Calculations on Ta4Mo (space group No. 166) (+2.25% uniaxial deformation along [11-20], cell otherwise fixed) with r2SCAN meta-GGA yield a density of states within about 0.2 eV of the Fermi energy of 1.045 states/eV per atom, a strain energy of 8.195 meV per atom and a σ (uniaxial, tension positive) of 6.578 GPa. Calculations on MnCo3B2 (space group Fmm2) with r2SCAN+rVV10 yield a magnetic moment per atom of 1.09 μ_B/atom. Calculations on CdBiO2I (space group No. 107) with DFT (PBEsol) yield a photon energy at which the absorption coefficient reaches 10 μm⁻¹ of 2.772 eV, an optical reflectivity at a wavelength of 589 nm of 27.24 %, a refractive index at 589 nm of 3.153, an Im(ñ) at 589 nm of 0.293, a refractive index at 193 nm of 1.392 and an Im(ñ) at 193 nm of 1.769. Calculations on In2GaPAs2 (space group No. 156) with WC (remark: doubtful: it includes the strain energy of another functional's geometry) yield an E_form of -0.23 eV atom⁻¹.